{"compound": "cristobalite-type BPO₄", "space_group": "I4̄", "method": "HSE06+D3", "calculated band gap [eV]": 9.6}
{"compound": "monoclinic HfO2", "space_group": "P21/c", "method": "HSE06+D3", "calculated band gap [eV]": 5.8, "experiment": "band gap = 6.0 eV (monoclinic, approximate)"}
{"compound": "tetragonal BeSO₄", "space_group": "I4̄", "method": "r2SCAN+rVV10", "calculated band gap [eV]": 7.9}
{"compound": "1T-PtS₂", "method": "HSEsol", "calculated band gap [eV]": 1.8, "experiment": "band gap = 0.95 eV (layer-type structure)"}